First-principles data

At the PET-OMat-S (machine-learned potential) level, BeCdSi2P4 (space group I-4) shows a lowest Γ-point phonon frequency excluding acoustic modes (imaginary reported as negative) of 103.0 cm⁻¹.
At the SevenNet-l3i5 (machine-learned potential) level, BaSrIrO4 (space group I4mm) shows a lowest Γ-point phonon frequency excluding acoustic modes (imaginary reported as negative) of 58.60 cm⁻¹.
According to r2SCAN meta-GGA, WO3 (space group P4/nmm) ((001)-plane biaxial strain: -2%) has a lowest Γ-point phonon frequency excluding acoustic modes (imaginary reported as negative) of -145.0 cm⁻¹.
At the PET-MAD-S 1.6 (machine-learned potential) level, ordered Ga0.5Al0.5Sb (space group Cm) shows a lowest Γ-point phonon frequency excluding acoustic modes (imaginary reported as negative) of 48.72 cm⁻¹.
At the SevenNet-l3i5+D3(BJ) (machine-learned potential) level, SrCdAsI (space group Pmm2) (remark: doubtful: it relaxed to a cell whose proportions differ from the given one's by over 8%) shows a lowest Γ-point phonon frequency excluding acoustic modes (imaginary reported as negative) of 24.68 cm⁻¹.
At the PET-OMat-S (machine-learned potential) level, K4ZnP2 (space group R-3m) shows a lowest Γ-point phonon frequency excluding acoustic modes (imaginary reported as negative) of 51.80 cm⁻¹.
According to MACE-MPA-0+D3(BJ) (machine-learned potential), ordered Sn0.2Si0.8C (space group P3m1) ((11-20)-plane biaxial strain: +1.5%) has a lowest Γ-point phonon frequency excluding acoustic modes (imaginary reported as negative) of 93.75 cm⁻¹.
As measured, unstrained BaCl2 (α, Pnma) has a refractive index of 1.73 (at 589 nm). At the DFT (PBEsol) level, BaCl2 (space group Pnma) (-3.6% (001) biaxial strain, out-of-plane dimension fixed) shows a lowest Γ-point phonon frequency excluding acoustic modes (imaginary reported as negative) of 47.30 cm⁻¹, a relative permittivity ε_r (electronic contribution, averaged over directions) of 3.568 and a n_∞ (orientational average) of 1.889.